DFT results

Compound, System, Functional, Remark, log10 of the uptake selectivity for Ru(0001) over SiO2 (ratio of rates) at 150 °C
clean Ru(0001) surface versus an a-SiO2 surface with 4.1 OH groups per nm², "initial uptake of tricarbonyl(trimethylenemethane)ruthenium after the inhibitor N,N-dimethylaniline (100 Pa; a layer with a one-molecule gap in each cell wherever it stays), precursor pressure at the surface 10 Pa", transition-state theory on r²SCAN+rVV10 (no better than guessing on published processes), "this method missed its lab check on sticking probabilities; first steps on ideal surfaces, not a film's selectivity; one patch of a glass that a learned potential made; the reference surface relaxed to a lower form; the slab has a lower form; this approach missed its lab check on selectivity; uptake on Ru(0001) may be too high", 7.6